Formula; System; Functional; Remark; ΔE‡ relative to the adsorbed reactants [eV]; Transition-state energy relative to the separated reactants [eV]; Reverse barrier height measured from the adsorbed product state [eV]; Overall reaction barrier, taken as the greatest climb from any state to a later one on the energy profile including desorption [eV]
amorphous SiO₂ with a free OH density of 1.4 nm⁻²; etch step (*O)3Si(OH) + HF(g) + H2O(g) → (*O)3SiF + H2O(g) + H2O(g) (HF replacing OH, with H2O as the proton's relay), at the Si that starts bonded to O at 1.62, O at 1.63, O at 1.65 and O at 1.66 Å, whose 1.62 Å bond breaks, 1.45 nm² cell; RPBE//r2SCAN+rVV10; "r2SCAN+rVV10 missed its lab check on barriers; one patch of a glass that a learned potential made; one site of one small amorphous model; the surface is metastable, as it has a lower form"; 0.83; 0.22; 0.72; 0.83